crystal & system & theory & remark & minimum Ru-O distance between adsorbate Ru and surface O [Å] & minimum O-Si distance between adsorbate O and surface Si [Å] & largest change in Ru-O bond length on adsorption [Å] \\
\hline
RuO4(ads) on dehydrated amorphous SiO2, 1.4 free OH per 100 Å², strained Si exposed & intact molecule, surface coverage 0.69 nm^-2 & r2SCAN+rVV10 & one small patch, and a learned potential made the glass; the surface is metastable, as it has a lower form & 2.29 & 1.75 & 0.122 \\